First-principles data

When substitutional Mg on the Si site complexed with substitutional S on the C site in 4H-silicon carbide in P63mc, hexagonal (polytype 4H, total charge Q = +1, local symmetry C_3v) is calculated with RPBE at r2SCAN's lattice, the mean distance from Mg to 3 C neighbours (for the defect's Mg, 96-site cell, one k-point) is 2.039 Å.